{"compound": "Ba2MnO3", "space_group": "C2/c", "system": "Rb substituting for Ba (site 2 of 2), 1 in 8", "method": "r²SCAN", "remark": "not the ground state", "total spin moment per cell [μ_B]": 19, "maximum local spin moment [μ_B]": 3.927}
{"compound": "monoclinic As₅Ga₂In₅P₂", "space_group": "Cm", "system": "Pb_In (site 1 of 5), 1 in 20", "method": "PBEsol", "remark": "doubtful", "total spin moment per cell [μ_B]": 0.330, "maximum local spin moment [μ_B]": 0.033}
{"compound": "tetragonal AgCr₂O₈Sc", "space_group": "I4̄m2", "system": "V_Cr⁰ (site 1 of 2), 36-atom cell", "method": "LDA", "remark": "doubtful: the run may have ended in a false, metastable or unconverged electronic or spin state", "total spin moment per cell [μ_B]": 0.000, "maximum local spin moment [μ_B]": 0.000}
{"compound": "tetragonal ordered AlP₀.₅Sb₀.₅", "space_group": "I4̄2d", "system": "Sn_Sb, 1 in 16", "method": "HLE17", "total spin moment per cell [μ_B]": 0.985, "maximum local spin moment [μ_B]": 0.220}
{"compound": "rhombohedral Al₃Ga₄N₇", "space_group": "R3m", "system": "C_N (site 7 of 7), 14.3% C", "method": "r2SCAN+rVV10", "remark": "doubtful", "total spin moment per cell [μ_B]": 0.237, "maximum local spin moment [μ_B]": 0.115}
{"compound": "Th3P4-type Hf₃N₄", "system": "Pd_Hf, 4.17% Pd", "method": "AK13", "remark": "doubtful: the moment doesn't fit the electron count, so bands are partly filled on this k-mesh", "total spin moment per cell [μ_B]": 0.798, "maximum local spin moment [μ_B]": 0.325}
{"compound": "MoTe₈Ti₂Zr", "system": "V_Ti⁰ in a sheet, 24-atom cell", "method": "mBEEF", "remark": "not the ground state; doubtful", "total spin moment per cell [μ_B]": 2.24}
{"compound": "ordered GeS₀.₂₅Se₀.₇₅", "system": "Sb_Ge (site 1 of 3) in a sheet, 1 in 16", "method": "PBEsol", "remark": "doubtful: the moment doesn't fit the electron count, so bands are partly filled on this k-mesh", "total spin moment per cell [μ_B]": 0.500, "maximum local spin moment [μ_B]": 0.084}
{"compound": "biphosphammite (H₆NO₄P)", "system": "C_N, 1 in 4", "method": "PBE0", "total spin moment per cell [μ_B]": 1, "maximum local spin moment [μ_B]": 0.227}
{"compound": "CaRuO4", "space_group": "I41/amd", "system": "neutral Ca interstitial, 48-atom cell", "method": "N12", "total spin moment per cell [μ_B]": 0.000, "maximum local spin moment [μ_B]": 0.952}
{"compound": "monoclinic As₃GaIn₂", "space_group": "P2₁", "system": "Asᵢ⁰, 24-atom cell", "method": "mBEEF", "remark": "doubtful: the moment doesn't fit the electron count, so bands are partly filled on this k-mesh", "total spin moment per cell [μ_B]": 0.889, "maximum local spin moment [μ_B]": 0.159}
{"compound": "La3CuSnSe7", "space_group": "P63", "system": "Br substituting for Se (site 1 of 3), 1 in 14", "method": "PBEsol+U", "remark": "doubtful: it relaxed to a cell whose proportions differ from the given one's by over 8%", "total spin moment per cell [μ_B]": 0.500, "maximum local spin moment [μ_B]": 0.083}
{"compound": "Co3Ni2O8", "space_group": "C2/m", "system": "neutral O vacancy (next to 2 Co and 1 Ni), 26-atom cell", "method": "HSE06", "total spin moment per cell [μ_B]": 8, "maximum local spin moment [μ_B]": 1.818}
{"compound": "orthorhombic AlBiO₄", "space_group": "Cmmm", "system": "V_Al⁰, 24-atom cell", "method": "PBEsol", "total spin moment per cell [μ_B]": 2.969, "maximum local spin moment [μ_B]": 0.456}
{"compound": "tetragonal Al₄Fe₈U", "space_group": "I4/mmm", "system": "Co_Fe (site 2 of 2), 6.25% Co", "method": "rVV10", "remark": "doubtful: differences from other cells or methods may come from unequal k-meshes, smearings or other settings", "total spin moment per cell [μ_B]": 19.21}
{"compound": "rhombohedral AgFr₃K₂Sb₂", "space_group": "R3̄m", "system": "Sn_Sb, 1 in 8", "method": "DD-r2SCANH", "total spin moment per cell [μ_B]": 1, "maximum local spin moment [μ_B]": 0.255}